Computed values

tantalum nitride TaN (space group P-62m, no. 189), interstitial I, I takes a site of N and pushes that atom out, under 1 bar of I2, if no compound forms by r2SCAN (remark: not checked against measurements; the small cell strains the interstitial, raising its energy) => log₁₀ ceq (dissolved I atoms per host atom, T = 100 °C) -179.2, log₁₀ ceq (dissolved I atoms per host atom, T = 400 °C) -101.6, log₁₀ ceq (dissolved I atoms per host atom, T = 800 °C) -65.6
the aqueous cleavage of the Hf-N bond of Hf(OH)3-NH2 (a cluster model of the oxidised surface of a nitride of Hf) by H2O2 (keeping its O-O bond), 3 further explicit waters, etchant at 1 mol/L, a path on which the metal first binds the new group by ωB97M-V/SMD//B3LYP-D4 (remark: this method missed its lab check; includes the metal's uptake of water; the metal may hold too few waters) => electronic energy of the reactant complex relative to the isolated reactants -193.8 kJ mol⁻¹, electronic energy of transition state 1 (hafnium–oxygen bond formation) referenced to the infinitely separated reactants -167.1 kJ mol⁻¹, electronic energy change from the separated reactants to the first intermediate (metal bearing a new group other than water, bond still intact) -179.7 kJ mol⁻¹, electronic energy of the transition state involving 2 hydrogen transfers (TS2) referenced to the infinitely separated reactants -144.7 kJ mol⁻¹, electronic energy of the second intermediate (bond intact, new non-water ligand on the metal) relative to separated reactants -205.0 kJ mol⁻¹, ΔE(TS3) vs. separated reactants (2 H transfers) -171.9 kJ mol⁻¹
unpassivated clean GaN(10-10) surface, reaction GaCl3(g) → GaCl2* + Cl* (dissociative adsorption; GaCl2 goes to the Ga atom and Cl to the N atom) at two top atoms that face each other across a trough (bare Ga and bare N), 1.32 nm² cell by ωB97M-V//r2SCAN+rVV10 (remark: not checked against measurements) => ΔE_ads before reaction (negative if bound) -3.32 eV
In-Ga-Zn oxide (amorphous, 4:1:1 metal atomic ratio), Zn atom (bonded to 4 O; 3.17 Å from the defect) at interstitial H (charge -1; as H on metal; nearest metals Zn at 1.8 Å, In at 1.8 Å, Zn at 3.2 Å, Ga at 3.4 Å and Ga at 3.7 Å) by LAK on r2SCAN geometries (remark: such values missed their lab check; a learned potential made the glass; usually not the lowest form at this charge; includes a lasting rearrangement of the glass) => C_Q(⁶⁷Zn) -28.4 MHz
monoclinic HfO2 (space group P21/c), La on Hf's site next to interstitial Li, in its lowest form at each charge by DD-r2SCAN (remark: the supercell may bias an open shell's anisotropy; not checked against measurements) => rate of change of the formation energy with equibiaxial tensile strain in (001), charge +1, Fermi level at the top of the valence band -264 meV/%, formation energy strain slope, uniaxial tension ∥ [100], q = +1, EF − E_VBM = 0 -64 meV/%
Ti substituting for W at the coincidence interface of tetragonal WSi2(110) with Ta-terminated WC-type TaN(0001), substituting on the most open W site, one solute atom per 0.71 nm², matched at 4:9 surface cells, rotated by 0.2°, TaN strained by 3.1% and 2.3% by r2SCAN (remark: not checked against measurements; an idealized interface, with no sites tried inside the TaN) => E_seg relative to a substitutional site in bulk WSi2 (negative if bound) -0.19 eV
quartz (SiO2) (space group P3221, no. 154), S–Zr defect pair (S_O–Zr_Si), net spin 1 μB at charge +3 and 0 μB at charge +2, in a metastable form at charge +2 by HSE06 (remark: it has rearranged away from the named sites; an unsure charge correction) => generalised configuration coordinate offset ΔQ between the +3 and +2 charge states 10.30 amu^½ Å, maximum displacement of any atom between the q = +3 and q = +2 geometries 0.68 angstrom
H elimination from adsorbed Si3H8 to adsorbed SiH3SiH2SiH2 on Si-terminated CoSi2(111) carrying 4.0 Cp/nm², 1.49 nm² cell by harmonic transition-state theory on r2SCAN+rVV10//rev-vdW-DF2 (remark: the same calculation in rev-vdW-DF2 missed its lab check on clean surfaces' barriers; the layer has a lower arrangement that the search missed) => lg(k_fwd/s⁻¹) at 200 °C -1.3, lg(k_fwd/s⁻¹) at 300 °C 1.0, lg(k_fwd/s⁻¹) at 400 °C 2.6, log10 of the unblocked reaction probability per gas-surface encounter at 300 °C (no blocking by the layer) -10.0
h-BN (space group P63/mmc), Be on B's site next to a vacancy of N, at the measured lattice, charge -2, atom: B with 2 N at 1.51 to 1.58 Å, 1 B at 1.92 Å and 1 Be at 2.10 Å, 1.2 Å from the defect by r2SCAN => QTAIM atomic charge of B in the ground state 0.89 e, Δq_Bader(B) relative to the pristine bulk -1.33 e
A-La2O3, Zr–vacancy defect pair (Zr_La–V_O), charge +2, spin 1/2, on the O site with 4 La at a mean 2.39 Å, about C3v symmetry, nucleus: La with 7 O at 2.35 to 2.93 Å, 3.82 Å from the atom with the most spin, mean of 6 alike by PBEsol on HSE06 geometries (remark: hardly checked against measurements for such a metal; the orbital term is left out, and may be large; the isotropic part lacks core polarization) => isotropic part of the ¹³⁹La hyperfine tensor 16.2 MHz, axial component T of the ¹³⁹La A-tensor (A∥ = a_iso + 2T) 0.26 MHz
chlorine-terminated rutile TiO2 (110) facet with 2.6 bridging and 2.6 singly coordinated Cl per nm², etch step *TiCl + HF(g) → *TiCl-F + H (on 1 O) (HF splitting its H-F bond), 1.15 nm² cell by ωB97M-V//r2SCAN+rVV10 (remark: not checked against measurements; a barrierless path may exist; a higher saddle may lie on the way; includes the strain of a crowded layer; other bonds change too; sensitive to the slab's thickness; the product isn't quite the equation's; the saddle covers only a later part of the step; the saddle covers only part of the step; the saddle may be that of another motion) => reverse reaction barrier 0.60 eV
initially adsorbate-free Mo(100) slab with S added at an areal density of 7.6 nm⁻², recoil ejection of MoS from the surface, kick along the outward normal to the group MoS as a whole with ligands that it shared with its neighbours, which has 9 Mo-Mo, 3 Mo-S and 4 S-Mo bonds to the surface and whose Mo lies 1.25 Å below the highest atom, 0.79 nm² cell at 0 K by PBEsol on r2SCAN geometries (remark: the same calculation in r2SCAN missed its lab check on differences between elements' cohesive energies) => frozen-geometry removal energy E_rem of neutral MoS 11.14 eV